Ir7Nb5 (Pmm2)
functional: r²SCAN
mean Bader charge (Nb): 1.29 e
mean Bader charge (Ir): -0.92 e

In3PtY10 (P6_3/mmc)
functional: r²SCAN
mean Bader charge (Y): 1.06 e
mean Bader charge (Pt): -3.31 e
mean Bader charge (In): -2.24 e

C12H9CdN3O4 (P-1)
functional: r2SCAN+rVV10
mean Bader charge (Cd): 1.38 e
mean Bader charge (C): 0.48 e
mean Bader charge (O): -1.26 e
mean Bader charge (N): -0.97 e
mean Bader charge (H): 0.10 e

Nb2BaLiO6F (I-4m2)
functional: r²SCAN
mean Bader charge (Li): 0.92 e
mean Bader charge (Ba): 1.65 e
mean Bader charge (Nb): 2.81 e
mean Bader charge (O): -1.22 e
mean Bader charge (F): -0.86 e

CrGeOS (R3m)
functional: r2SCAN+rVV10
mean Bader charge (Cr): 1.41 e
mean Bader charge (Ge): 0.58 e
mean Bader charge (O): -1.29 e
mean Bader charge (S): -0.71 e

C8H8Br2CoN2S2 (C2/c)
functional: r2SCAN+rVV10
mean Bader charge (N): -1.29 e
mean Bader charge (H): 0.28 e
mean Bader charge (Co): 0.95 e
mean Bader charge (C): 0.08 e
mean Bader charge (S): -0.03 e
mean Bader charge (Br): -0.61 e

InRu3Ta2 (P4/mmm)
functional: r²SCAN
mean Bader charge (Ta): 1.31 e
mean Bader charge (Ru): -1.03 e
mean Bader charge (In): 0.47 e

HfAg2BaF8 (P2/m)
functional: r²SCAN
mean Bader charge (Ag): 0.80 e
mean Bader charge (Ba): 1.73 e
mean Bader charge (Hf): 2.91 e
mean Bader charge (F): -0.78 e

La4Mg5Ge6 (Cmc21)
functional: r²SCAN
mean Bader charge (La): 1.47 e
mean Bader charge (Mg): 1.50 e
mean Bader charge (Ge): -2.23 e

Pt8RuV2 (C2/m)
functional: r²SCAN
mean Bader charge (V): 1.37 e
mean Bader charge (Ru): 0.50 e
mean Bader charge (Pt): -0.41 e

Sn3RuLa (I4mm)
functional: r²SCAN
mean Bader charge (La): 1.52 e
mean Bader charge (Ru): -1.00 e
mean Bader charge (Sn): -0.17 e

Sn3Ag2Se4 (C2/m)
functional: r2SCAN+rVV10
mean Bader charge (Ag): 0.28 e
mean Bader charge (Sn): 0.93 e
mean Bader charge (Se): -0.84 e

PuSr2LiO6 (P2_1/c)
functional: r2SCAN+U
mean Bader charge (Li): 0.91 e
mean Bader charge (Sr): 1.64 e
mean Bader charge (Pu): 2.66 e
mean Bader charge (O): -1.14 e

FeRu5Ga6 (Immm)
functional: r²SCAN
mean Bader charge (Fe): 0.38 e
mean Bader charge (Ru): -0.65 e
mean Bader charge (Ga): 0.48 e

Ni5Pd4 (I4/mmm)
functional: r²SCAN
mean Bader charge (Ni): 0.21 e
mean Bader charge (Pd): -0.26 e

Zn2Rh3Hf (P-3m1)
functional: r²SCAN
mean Bader charge (Hf): 1.74 e
mean Bader charge (Rh): -0.82 e
mean Bader charge (Zn): 0.35 e

InHg2RbF8 (P-1)
functional: r²SCAN
mean Bader charge (Rb): 0.92 e
mean Bader charge (Hg): 1.33 e
mean Bader charge (In): 2.19 e
mean Bader charge (F): -0.72 e

SnCu2Pt5 (Pbam)
functional: r²SCAN
mean Bader charge (Pt): -0.40 e
mean Bader charge (Cu): 0.43 e
mean Bader charge (Sn): 1.12 e

BST 50/50 (P4/mmm)
functional: r²SCAN
mean Bader charge (Ba): 1.57 e
mean Bader charge (Sr): 1.64 e
mean Bader charge (Ti): 2.33 e
mean Bader charge (O): -1.31 e

CuMg3O4 (Cmmm)
functional: r2SCAN+U
mean Bader charge (Cu): 1.18 e
mean Bader charge (Mg): 1.75 e
mean Bader charge (O): -1.60 e

AuRh2CoLa6 (R3)
functional: r²SCAN
mean Bader charge (La): 1.07 e
mean Bader charge (Co): -1.54 e
mean Bader charge (Rh): -1.71 e
mean Bader charge (Au): -1.48 e

Y4Cu2AuZn (R-3m)
functional: r²SCAN
mean Bader charge (Y): 1.56 e
mean Bader charge (Cu): -1.39 e
mean Bader charge (Au): -2.08 e
mean Bader charge (Zn): -1.39 e

Mo2VTa3 (P4/mmm)
functional: r²SCAN
mean Bader charge (Ta): 0.33 e
mean Bader charge (V): 0.27 e
mean Bader charge (Mo): -0.63 e

half-Heusler InLiGe
functional: r²SCAN
mean Bader charge (Li): 0.88 e
mean Bader charge (In): 0.28 e
mean Bader charge (Ge): -1.16 e